Computed values

| formula | case | functional | remark | shortest O-Ti bond length between adsorbate and surface [Å] | largest C-O bond length change upon adsorption [Å] | largest C-H bond length change upon adsorption [Å] | largest O-H bond length change upon adsorption [Å] |
|---|---|---|---|---|---|---|---|
| MeOH adsorbed on bare anatase TiO2(001) | molecular adsorption, coverage 0.78 nm⁻² | r2SCAN+rVV10 | the real surface's reconstruction is left out; the surface is metastable, as it has a lower form; at best metastable, as a reacted form is lower in r2SCAN+rVV10 | 2.14 | 0.025 | -0.006 | 0.005 |